First-principles data

[DFT (r2SCAN)] Nb3Rh2Pt (P4/mmm): formation enthalpy = -0.54 eV/atom
[PET-OMat-S (machine-learned potential)] TlGa3Te4S4 (P1): formation enthalpy = -0.09 eV/atom
[hybrid DFT (HSE06)] Cd6SeTe5 (Pmm2): formation enthalpy = -0.62 eV/atom
[DFT-LDA] CaInN (P4/nmm): formation enthalpy = -0.81 eV/atom
[hybrid DFT (HSE06)] MoSi3C4 (Cm): formation enthalpy = 0.15 eV/atom
[DFT (PBEsol)] NbSiC2 (R3m): formation enthalpy = 0.12 eV/atom
[DFT-LDA] Ta2ZrMoP4 (P3m1): formation enthalpy = -1.02 eV/atom
[PET-OMAD-S (machine-learned potential)] Rb2H2S (I4/mmm): formation enthalpy = -0.62 eV/atom
[optB88-vdW] Nb4Pt (C2/m) (remark: doubtful: it includes the strain energy of another functional's geometry): formation enthalpy = -0.23 eV/atom
[LAK] SnZn4Te2Se3 (Cm) (remark: doubtful: it includes the strain energy of another functional's geometry): formation enthalpy = -0.60 eV/atom
[RPA@r²SCAN] LaPdBi (F-43m): formation enthalpy = -1.07 eV/atom
[MACE-MPA-0 (machine-learned potential)] Mo3Cr (Immm): formation enthalpy = 0.08 eV/atom
[MACE-MPA-0 (machine-learned potential)] La3In2Ga (P-3m1): formation enthalpy = -0.53 eV/atom
[DFT (PBEsol)] Ti2NbIn (P4/mmm): formation enthalpy = -0.19 eV/atom
[r²SCAN+SOC] Ag5In (R32): formation enthalpy = -0.04 eV/atom
[DFT (r2SCAN)] KCsLiVTe4 (I-4): formation enthalpy = -0.83 eV/atom
[SevenNet-l3i5 (machine-learned potential)] Fe2Rh (Fd-3m): formation enthalpy = -0.03 eV/atom
[r²SCAN+D3(BJ)-ATM] MgCd2Zn3O6 (P3m1) (remark: doubtful: it includes the strain energy of another functional's geometry): formation enthalpy = -1.64 eV/atom
[hybrid DFT (HSE06)] Pd2CuIn (P4/mmm) (remark: doubtful: it includes the strain energy of another functional's geometry): formation enthalpy = -0.57 eV/atom
[r²SCAN+SOC] W4AuSnC2 (P-6m2): formation enthalpy = 0.29 eV/atom
[DFT (r2SCAN)] caesium sulphide (Fm-3m): formation enthalpy = -1.23 eV/atom; vs observed: Cs2S (Pnma): formation enthalpy -339 kJ/mol (298 K)
[DFT (r2SCAN)] ordered Cd0.8Hg0.2Se0.2Te0.8 (Imm2): formation enthalpy = -0.51 eV/atom
[DFT (PBEsol)] TiRuAl2 (F-43m): formation enthalpy = -0.56 eV/atom
[hybrid DFT (HSE06)] La2NiPdMn2Ge4 (C222) (remark: doubtful): formation enthalpy = -0.78 eV/atom
[SOGGA] cubic antiperovskite Ca3GeO (Pm-3m): formation enthalpy = -1.59 eV/atom
[PET-OMat-S (machine-learned potential)] ordered Al0.8Ga0.2As (Imm2): formation enthalpy = -0.45 eV/atom
[hybrid DFT (HSE06)] MoNiCu2 (P4mm) (remark: doubtful: it includes the strain energy of another functional's geometry): formation enthalpy = 0.17 eV/atom
[DFT (PBEsol)] PdIrGeSi (P4mm): formation enthalpy = -0.31 eV/atom
[DFT-LDA] ordered Sn0.8Ge0.2Se (I4) (remark: doubtful: it includes the strain energy of another functional's geometry): formation enthalpy = -0.38 eV/atom
[DFT (r2SCAN)] LuScNb2O8 (I-4m2): formation enthalpy = -3.23 eV/atom
[MACE-MPA-0 (machine-learned potential)] ordered Mg0.8Hg0.2Te (R3m): formation enthalpy = -0.75 eV/atom
[DFT (PBEsol)] VMo2CrO6 (R3): formation enthalpy = -1.91 eV/atom